Calculated properties

| Compound | Space group | Case | Functional | Remark | Result |
|---|---|---|---|---|---|
| Re_i in amorphous Ti47N33O20 | - | relaxed from the largest voids, site-averaged | PBEsol on r²SCAN geometries | the same calculation in r2SCAN missed its lab check; a learned potential made the glass; a lower path may be missing; other atoms move most in some hops; single hops understate the barrier to diffusion | min E_m (single hop) 1.95 eV; solution energy at the saddle point of the lowest-barrier hop, relative to bulk Re 3.76 eV |
| amorphous Ga-Zn mixed oxide with a molar Ga-to-Zn ratio of 1:1 | - | O atom (neighbours Ga at 1.75 Å (which has 3 O), Zn at 1.89 Å (4 O), Zn at 1.91 Å (4 O); 3.47 Å from the defect) at an O vacancy (charge +2; the missing O was bonded to 2 Ga and 1 Zn; nearest metals Zn at 2.0 Å, Ga at 2.2 Å, Ga at 2.9 Å, Zn at 3.3 Å and Ga at 3.5 Å) | LAK with a full core hole on r²SCAN geometries | such values missed their lab check; a learned potential made the glass | O K-edge XANES onset shift (same atom, with defect minus without) -0.99 eV; change in oxygen K-edge X-ray absorption centroid energy from that of the same atom without the defect 0.02 eV |
| rutile TiO2 | #136 | point defect Os_{Ti}, μ_tot(q = +2) = 2 μB, μ_tot(q = +1) = 3 μB | DD-r²SCAN | depends on the cell's size; such values missed their lab check | structural relaxation energy of the q = +2 state from the atomic positions of the q = +1 state 0.76 eV; Huang–Rhys factor on the q = +2 potential energy surface, starting from the q = +1 structure 14; effective phonon energy ħΩ in charge state +2, along the +2/+1 configuration coordinate 45 meV; structural relaxation energy of the q = +1 state from the atomic positions of the q = +2 state 0.84 eV; Huang–Rhys factor on the q = +1 potential energy surface, starting from the q = +2 structure 16; effective phonon energy ħΩ in charge state +1, along the +2/+1 configuration coordinate 46 meV |
| amorphous In-Ga-Zn-O (In:Ga:Zn = 4:1:1) | - | O atom (bonded to 3 In; 2.77 Å from the defect) at an O vacancy with one H 2.6 Å away (charge -1; as H on metal; the missing O was bonded to 3 In and 1 Zn; the metals nearest to the vacant site are Ga at 1.7 Å, In at 1.7 Å, In at 2.5 Å, In at 2.9 Å and Zn at 3.2 Å) | HSE06 on r²SCAN geometries | such values missed their lab check; a learned potential made the glass; metals trap two of the electrons, and in HSE06 such forms are almost never as stable as charge +1; the sign means little, as η is near 1 | ¹⁷O quadrupole coupling constant (C_Q) 3.36 MHz |
| Ir(hfac)(CO)2 adsorbed on Ir(211) precovered with 1.1 hfac per nm² | - | 1.82 nm² cell, hfac: hexafluoroacetylacetonate | rev-vdW-DF2 | - | Ir-O bond length of the adsorbed species 2.23 Å; largest C-F bond length inside the adsorbate 1.36 Å |
| B1 MgO | - | Al_{Mg}–N_{O} pair, charge 0, atom: Mg with 1 N at 2.07 Å and 5 O at 2.11 to 2.14 Å, 2.1 Å from the defect | HSE06 ΔSCF on r²SCAN geometries | such values missed their lab check, which had only other elements; the frozen core may make Mg's shifts 10 to 20% too large | ΔE_B(Mg 2p) relative to the perfect crystal -0.53 eV |
| hydroxylated monoclinic HfO2(-111) with terminal and bridging OH densities of 2.3 and 2.3 nm⁻² respectively | - | gain peak (mostly the O-H stretch of hydrogen-bonded OH bonded to two Hf; the lower in wavenumber of 2 such) in the infrared difference spectrum (after less before, reacting groups only, field normal to the surface, 20 cm-1 line width) of the step O-H* + O-Hf(OH)3* → (O)2Hf(OH)2* + H2O (earlier: HfCl4 binds at O-H and loses Cl as HCl, then H2O replaces the grafted group's Cl with OH, releasing HCl (three times)), computational cell 1.3 nm² in area | r²SCAN+rVV10 | such values missed their lab check in r2SCAN+rVV10; the product may have lower forms | harmonic vibrational frequency 3121 1/cm |
| rutile SnO2 | P42/mnm | Cr on Sn's site, charge -1, spin 3/2, about D2h symmetry | DD-PBE0 on HSE06 geometries | - | summed spin population Σρ(Cr) 2.87 electrons; summed spin population Σρ(O) 0.10 electrons; summed spin population Σρ(Sn) 0.02 electrons |
| MgZn7Se8 | #216 | point defect Bi_{Mg}, ordered alloy | HSE06 hybrid DFT | a further charge may be stable; a charge may not be stable | most positive stable charge state 1 e |
| amorphous In-Zn mixed oxide with a molar In-to-Zn ratio of 1:5 | - | O atom (bonded to 4 Zn at 1.92 to 2.11 Å) (the lower in coupling of 2 such), defect-free, melt-quenched sample 6 | HSE06 on r²SCAN geometries | such values missed their lab check; a learned potential made the glass; the sign means little, as η is near 1 | ¹⁷O quadrupole coupling constant (C_Q) 2.44 MHz |
| Rh monomer on Mo(211) | - | - | transition-state theory on PBEsol with r²SCAN+rVV10's prefactor | the same calculation in r2SCAN+rVV10 missed its lab check on barriers; the prefactor is assumed, and may be tenfold off | rate per path of the adatom exchange mechanism with a surface-layer atom at 25 °C 2.7e-13 s⁻¹; rate per path of the adatom exchange mechanism with a surface-layer atom at 100 °C 2.7e-08 s⁻¹; rate per path of the adatom exchange mechanism with a surface-layer atom at 250 °C 0.013 s⁻¹; rate per path of the adatom exchange mechanism with a surface-layer atom at 400 °C 19 s⁻¹ |
| [Ga(C8H4O4)(H2O)4]⁺(aq) | - | octahedral, singlet, ligand bound by 2 carboxyl O; ligand, in any protonation state: phthalate | ωB97M-V/SMD//B3LYP-D4 with 12 explicit outer waters | - | net IAO charge on the outer-sphere waters 0.43 e |
| beta-Si3N4 | P63/m | C on Si's site next to Ti on Si's site, charge +1, spin 1/2, about C1 symmetry, nucleus: N with 3 Si at 1.73 Å, 2.8 Å from the atom with the most spin | PBEsol on HSE06 geometries | - | ¹⁴N Fermi contact hyperfine constant 0.85 MHz; ¹⁴N anisotropic hyperfine constant b (A∥ = a + 2b) 1.40 MHz; quadrupolar coupling constant C_Q for nitrogen-14 -2.11 MHz; net unpaired spin inside the atomic Voronoi polyhedron 0.023 electrons |
| sapphire (Al2O3) | - | C_{O}–Ga_{Al} pair, charge 0, spin 1, about C1 symmetry, nucleus: O with 4 Al at 1.85 to 2.05 Å, 2.59 Å from the atom with the most spin | PBEsol on HSE06 geometries | - | ¹⁷O Fermi contact term -10.9 MHz; anisotropic ¹⁷O hyperfine coupling constant b (A∥ = a + 2b) -4.76 MHz; nuclear quadrupole coupling constant of ¹⁷O 2.17 MHz; net unpaired spin inside the atomic Voronoi polyhedron 0.058 electrons |
| clean Cu2O(111) surface | - | etch step *Cu + *OH + HBr(g) → *Cu-Br + H2O(g) (HBr turning OH into H2O; once the site has reacted with 1 HBr), simulation box with 1.24 nm² in-plane area | r²SCAN+rVV10 | the surface is metastable, as it has a lower form | calculated band gap of the thin slab before the reaction step, including surface states 0.84 eV; calculated electronic band gap of the thin slab model at the end of the step, including surface states, with any evolved gas removed 0.30 eV |
| Si(100)-(2×1) with the dangling bond of every dimer atom saturated by one F | - | surface Si atom (bonded to F and 2 Si, and to C of the adsorbate; 1.4 Å below the adsorbate-free surface's top heavy atom) beside reacted hexafluorobutadiene (split into C4F5 (on Si) and F (on Si)), at a coverage of 0.85/nm² | PBEsol ΔSCF on r²SCAN+rVV10 geometries | its lab check passed, but had no case like this; other products may be lower | E_B(Si 2p3/2) (adsorbate-free surface E_vac = 0, calibrated to one experimental line) 107.01 eV; Si 2p3/2 BE shift from the substrate signal 1.38 eV |